Crystal & Case & Method & Remark & Effective correlation energy U_eff at charge state -1 [eV] \\
\hline
V_Si near the interface of SiO$_{2}$ on polar 4H-SiC surfaces (interface model 4) & 4H-SiC(000-1)/SiO$_{2}$, C face, interface 2, 1.3 Å inside the SiC, site coordination 4 C & HISS & one site in one model; the defect moves or rebonds away from this site; includes a wider rearrangement of the stack; its rebonding leaves an atom further out short of a bond; the same calculation in HSE06 missed its lab check & 1.28 \\